Crystal  Symmetry  Case  Theory  Remark  Result
monoclinic Ba2SrNBi  P2/m, #10  tin replacing bismuth (SnBi), 1 in 6  DFT-r2SCAN  -  calculated highest occupied to lowest unoccupied eigenvalue gap 0.000 eV
Ca2Au6Sb  -  (10-10) film, about 11 Å thick (on the ordered crystal's own axes), with Pt for the outermost Au  HSE12s  -  vacuum work function 4.04 eV
orthorhombic Fe5Pt3  Cmmm, #65  -  DFT-r2SCAN  -  unit-cell parameter a 7.390 Å; b 7.613 Å; unit-cell parameter c 3.859 Å
monoclinic AuSb2S2  P21/m, #11  -  rVV10  without LO-TO splitting  highest optical phonon frequency at Γ 264 cm^-1